DFT results

[PET-MAD-S 1.6 (machine-learned potential)] Al4Nb2Lu (I4/mmm), ε_biax = +1% in the (001) plane: atomic volume = 18 A^3/atom
[TPSS] TaGe (P6_3/mmc): DOS within ~0.2 eV of EF = 0.840 states/eV per atom